At the r²SCAN+D3(BJ) level, a sheet of Hf4NbS10 (C2/m) (2 layers) shows a nearest-neighbor distance averaged over all atoms of 2.518 Å, a height difference Δz between the highest and lowest atoms of 8.824 Å and an average interlayer spacing of 5.883 Å.

At the PBEsol level, Se at the Sb position (site 1 of 3) in Al2AsSb (Cm) (1 of 8 replaced) shows a substitution energy E_sub of -1.27 eV.

According to PBEsol, a neutral Ga vacancy (site 5 of 6) in InGa6As5Sb2 (Imm2) (28-atom cell) has a theoretical energy gap between occupied and unoccupied states of 0.000 eV.

According to r2SCAN, Cu substituting for Ni (5-fold site) in Y2CoNi3As4 (C222) (1 in 9) has a substitution energy E_sub of 0.87 eV.

At the PBEsol level, Zr substituting for Ta in K4Ta3NbO12 (Im-3m) (1 in 6) (remark: doubtful) shows a total magnetic moment per cell of 0.304 μ_B and a max. atomic spin moment ms of 0.029 μ_B.

At the r²SCANh level, Cr at the B position in c-boron nitride (1 of 27 replaced) shows a theoretical largest gap near EF of 2.493 eV, a theoretical energy gap between occupied and unoccupied states of 0.000 eV, a total magnetic moment per cell of 3 μ_B and a max. atomic spin moment ms of 2.740 μ_B. Experiment gives undoped BN (cubic (zincblende), F-43m) a band gap of 6.0 eV (indirect).

At the r²SCAN+SOC level, Nb substituting for Ta (site 2 of 2) in ZrTiTa2Si8 (Pmm2) (1 in 8) (remark: doubtful: it includes the strain energy of another functional's geometry) shows a substitution energy E_sub of -0.43 eV.

According to HSE06, a (010)-cut slab of Co6TaTi5 (thickness ≈ 12 Å, indexed as {110} in the underlying cubic cell, Pt substituted for the outermost Co) has a density of states N(E) averaged over approximately EF ± 0.2 eV of 0.384 states/eV per atom, a spin polarization around the Fermi energy of 52.57 % and a max. atomic spin moment ms of 1.788 μ_B.

According to HSE06, In2AgNaTe4 (I-42m) has an E_form of -0.54 eV/atom.

According to HSE06, H substituting for O (3-fold site) in PdTeO3 (P21/m) (1 in 18) has a theoretical largest gap near EF of 1.504 eV, a theoretical energy gap between occupied and unoccupied states of 1.504 eV, a total magnetic moment per cell of 1 μ_B and a max. atomic spin moment ms of 0.441 μ_B.

According to TM, a neutral Nb vacancy in Nb2Cr3Co (R-3m) (24-atom cell) has a density of states N(E) averaged over approximately EF ± 0.4 eV of 1.226 states/eV per atom.

According to EAM (force field), Cu3AgTi2 (P3m1) has a lowest zone-center optical phonon frequency (negative if imaginary) of 47.99 1/cm.

According to PBEsol, In2PAs (P4/mmm) has an atomic volume of 21.4 Å3/atom.

According to MACE-MPA-0 (machine-learned potential), Lu4Te3S4 (C2/m) has an E_form of -1.66 eV/atom.

According to MS1, TaWMo2Co12 (P-6m2) has a density of states N(E) averaged over approximately EF ± 0.4 eV of 0.577 states/eV per atom, a spin polarization around the Fermi energy of 11.33 % and a max. atomic spin moment ms of 0.863 μ_B.

According to PBEsol, Si at the Sb position in IrSbTe (P213) (1 of 8 replaced) (remark: doubtful) has a substitution energy E_sub of 0.67 eV.